DFT results

When Pt2Ni2GeSi3 (Pm) is calculated with WC (remark: doubtful: it includes the strain energy of another functional's geometry), the energy of mixing from Pt4GeSi3 and Ni4GeSi3 in the Pm structure is 20.47 meV/atom.